DFT results

Compound	System	Theory	Remark	⁶⁷Zn C_Q [MHz]	Electric field gradient asymmetry parameter
underdense amorphous InGaZnO4 of density 4.75 g/cm³	Zn atom (neighbours O at 1.89, 1.91 and 2.20 Å; H at 1.65 Å; nearest metal Ga at 2.96 Å; 1.65 Å from the defect) at an O vacancy holding one H (charge +1; as H on metal; the missing O was bonded to 1 In, 1 Ga and 2 Zn; nearest metals Zn at 1.7 Å, Zn at 1.9 Å, Ga at 2.2 Å, In at 2.5 Å and Zn at 3.1 Å)	HSE06 on r²SCAN geometries	such values missed their lab check; a learned potential made the glass	31.4	0.71